DFT results

## tetragonal NiMo5Ge2 (I4/mcm, tetragonal)
DFT-r2SCAN results
mass density: 9.77 g cm⁻³
E_hull (compound itself excluded from the hull): 88 meV atom⁻¹
crystal binding energy relative to isolated atoms: 5.15 eV per atom
D(E_F): 0.68 per eV per atom

## hexagonal TiNd3As5 (P63/mcm, hexagonal)
r²SCAN+rVV10 results
mass density: 7.15 g cm⁻³
E_hull (compound itself excluded from the hull): 64 meV atom⁻¹
D(E_F): 0.24 per eV per atom

## LiZrNi2 (Fm-3m)
DFT-r2SCAN results
mass density: 6.45 g cm⁻³
E_hull (compound itself excluded from the hull): 177 meV atom⁻¹
crystal binding energy relative to isolated atoms: 4.30 eV per atom
D(E_F): 0.68 per eV per atom

## Ba2SrNbO5(OH) (P21)
DFT-r2SCAN results
mass density: 5.46 g cm⁻³
E_hull (compound itself excluded from the hull): 27 meV atom⁻¹
crystal binding energy relative to isolated atoms: 5.74 eV per atom

## monoclinic Cs2GeS3 (C2/m, monoclinic)
r²SCAN+rVV10 results
mass density: 3.61 g cm⁻³
E_hull (compound itself excluded from the hull): -43 meV atom⁻¹
crystal binding energy relative to isolated atoms: 3.64 eV per atom

## rhombohedral PMW (R-3, rhombohedral)
DFT-r2SCAN results
mass density: 9.41 g cm⁻³
E_hull (compound itself excluded from the hull): 7 meV atom⁻¹
crystal binding energy relative to isolated atoms: 5.33 eV per atom
experimental value: Pb2MgWO6 (C2221): density 9190 kg/m³

## Hf2IrH2 (I4/mmm)
DFT-r2SCAN results
mass density: 14.96 g cm⁻³
crystal binding energy relative to isolated atoms: 5.63 eV per atom
D(E_F): 0.514 per eV per atom

## orthorhombic NiSeI (Pmmn, orthorhombic)
r²SCAN+rVV10 results
mass density: 5.96 g cm⁻³
E_hull (compound itself excluded from the hull): 74 meV atom⁻¹
crystal binding energy relative to isolated atoms: 3.29 eV per atom
D(E_F): 0.55 per eV per atom

## monoclinic Bi2Au2Sr (P21/m, monoclinic)
DFT-PBE results
mass density: 10.35 g cm⁻³
E_hull (compound itself excluded from the hull): 11 meV atom⁻¹
crystal binding energy relative to isolated atoms: 3.01 eV per atom
D(E_F): 0.27 per eV per atom

## rhombohedral K4Po3 (R-3m, rhombohedral)
r²SCAN+rVV10 results
mass density: 4.07 g cm⁻³
E_hull (compound itself excluded from the hull): 33 meV atom⁻¹
crystal binding energy relative to isolated atoms: 2.52 eV per atom

## hexagonal CuCa2PS (P63/mmc, hexagonal)
DFT-r2SCAN results
mass density: 3.40 g cm⁻³
E_hull (compound itself excluded from the hull): 6 meV atom⁻¹
crystal binding energy relative to isolated atoms: 4.46 eV per atom

## rhombohedral ordered Ga2Ge0.5Si0.5S2 (R3m, rhombohedral)
DFT-r2SCAN results
mass density: 3.75 g cm⁻³
E_hull (compound itself excluded from the hull): 29 meV atom⁻¹
crystal binding energy relative to isolated atoms: 3.77 eV per atom

## trigonal caesium hexafluorohafnate (P-3m1, trigonal)
r²SCAN+rVV10 results
mass density: 5.48 g cm⁻³
E_hull (compound itself excluded from the hull): -40 meV atom⁻¹
crystal binding energy relative to isolated atoms: 5.27 eV per atom

## orthorhombic TaUFrO6 (Imma, orthorhombic), ISPIN = 1
DFT-r2SCAN results
mass density: 7.74 g cm⁻³

## cubic AlHo3C (Pm-3m, cubic)
DFT-r2SCAN results
mass density: 7.82 g cm⁻³
E_hull (compound itself excluded from the hull): -84 meV atom⁻¹
D(E_F): 0.10 per eV per atom

## monoclinic caesium diuranate (C2/m, monoclinic)
DFT-PBEsol results
mass density: 6.61 g cm⁻³

## CaPbHgF6 (P3m1)
DFT-r2SCAN results
mass density: 6.93 g cm⁻³
E_hull (compound itself excluded from the hull): 16 meV atom⁻¹
crystal binding energy relative to isolated atoms: 3.97 eV per atom

## tetragonal SrPF7 (P4/nmm, tetragonal)
DFT-r2SCAN results
mass density: 3.51 g cm⁻³
crystal binding energy relative to isolated atoms: 4.55 eV per atom

## trigonal Al4Ag (P-3m1, trigonal)
DFT-PBEsol results
mass density: 4.39 g cm⁻³
D(E_F): 0.37 per eV per atom

## rhombohedral Sr4O5 (R-3m, rhombohedral)
DFT-r2SCAN results
mass density: 4.13 g cm⁻³
E_hull (compound itself excluded from the hull): 1547 meV atom⁻¹
crystal binding energy relative to isolated atoms: 3.51 eV per atom

## PdInSb (I4/mmm)
DFT-r2SCAN results
mass density: 8.52 g cm⁻³
E_hull (compound itself excluded from the hull): 127 meV atom⁻¹
crystal binding energy relative to isolated atoms: 3.32 eV per atom
D(E_F): 0.32 per eV per atom

## CuSe (P4/nmm)
r²SCAN+rVV10 results
mass density: 6.28 g cm⁻³
crystal binding energy relative to isolated atoms: 3.54 eV per atom
D(E_F): 0.68 per eV per atom
experimental value: CuSe (P63/mmc): cohesive energy 603 kJ/mol, or 3.12 eV per atom (heats of formation); CuSe (klockmannite, P63/mmc): density 5.99 g/cm³ (natural mineral)

## triclinic KUO5B (P1, triclinic)
r²SCAN+rVV10 results
mass density: 5.02 g cm⁻³
E_hull (compound itself excluded from the hull): 35 meV atom⁻¹
crystal binding energy relative to isolated atoms: 6.35 eV per atom

## alpha-germanium(II) telluride (R3m, rhombohedral)
r²SCAN+rVV10 results
mass density: 6.12 g cm⁻³
E_hull (compound itself excluded from the hull): 24 meV atom⁻¹
crystal binding energy relative to isolated atoms: 3.33 eV per atom
experimental value: density 6.2 g/cm³ (approximate), cohesive energy 589 kJ/mol, or 3.05 eV per atom (heats of formation)

## rhombohedral V3MgN4 (R-3m, rhombohedral)
DFT-r2SCAN results
mass density: 5.34 g cm⁻³
E_hull (compound itself excluded from the hull): 74 meV atom⁻¹
crystal binding energy relative to isolated atoms: 5.57 eV per atom
D(E_F): 0.57 per eV per atom

## rhombohedral ScLi4H3O2 (R-3m, rhombohedral)
r²SCAN+rVV10 results
mass density: 1.91 g cm⁻³
E_hull (compound itself excluded from the hull): 41 meV atom⁻¹
crystal binding energy relative to isolated atoms: 3.91 eV per atom

## LaBiO2Br2 (P21/m)
r²SCAN+D4 results
mass density: 6.89 g cm⁻³
E_hull (compound itself excluded from the hull): -7 meV atom⁻¹

## CuScSeS (C2/m)
DFT-r2SCAN results
mass density: 4.65 g cm⁻³
E_hull (compound itself excluded from the hull): 1 meV atom⁻¹
crystal binding energy relative to isolated atoms: 4.74 eV per atom

## monoclinic CoPbKO4 (P2/c, monoclinic)
r²SCAN+rVV10 results
mass density: 5.95 g cm⁻³
crystal binding energy relative to isolated atoms: 4.26 eV per atom

## orthorhombic Cu4BaKAs4 (Cmmm, orthorhombic)
r²SCAN+rVV10 results
mass density: 6.33 g cm⁻³
E_hull (compound itself excluded from the hull): 20 meV atom⁻¹
crystal binding energy relative to isolated atoms: 3.64 eV per atom
D(E_F): 0.21 per eV per atom

## millerite (nickel sulphide) (R3m, rhombohedral)
DFT-r2SCAN results
mass density: 5.43 g cm⁻³
crystal binding energy relative to isolated atoms: 4.26 eV per atom
D(E_F): 0.377 per eV per atom
experimental value: density 5.5 g/cm³ (millerite, given as specific gravity), cohesive energy 4.12 eV per atom (millerite)

## orthorhombic AgKO2 (Cmcm, orthorhombic)
DFT-r2SCAN results
mass density: 3.98 g cm⁻³
E_hull (compound itself excluded from the hull): 8 meV atom⁻¹
crystal binding energy relative to isolated atoms: 3.13 eV per atom